Computed values

[optB88-vdW//r2SCAN+rVV10] dried amorphous SiO2, with strained, exposed Si and 1.4 free OH per nm², reaction O-H* + Ge2H6 → O-GeH3* + GeH4, 1.45 nm² cell (remark: not checked against measurements; one patch of a glass that a learned potential made; the slab has a lower form): ΔE, separated reactants → adsorbed products = -0.47 eV, ΔE, separated reactants → separated products = -0.12 eV, energy of desorption of the volatile product = 0.35 eV
[rev-vdW-DF2//r2SCAN+rVV10] clean (110) surface of molybdenum, reaction C4H10N* → C4H8 + NH2* at a full inhibitor layer of butylamine (bound by BuNH2 → C4H10N* + ½ H2; 5.9 per nm²), 1.54 nm² cell (remark: r2SCAN+rVV10 missed its lab check on layers' densities and losses): ΔEr (products adsorbed on the surface) = 0.83 eV, reaction energy including product desorption = 1.44 eV, energy of desorption of the volatile product = 0.61 eV
[RPBE//rev-vdW-DF2] cyclo[C(CH2CH3)(O)CHCHCHCH]* → CH3CH2C(O)CHCHCHCH* on Ru(0001) (remark: not checked against measurements): energy of reaction with all species adsorbed separately = -0.43 eV